Simulation summary

Ti3VSiC2 (Cmcm), on the lattice of HfTi3SiC2 | GGA-PBEsol | DOS near EF (about ±0.4 eV): 0.529 states/eV per atom
Y4AuAsSe2 (Imma) | BEEF-vdW | DOS near EF (about ±0.4 eV): 0.742 states/eV per atom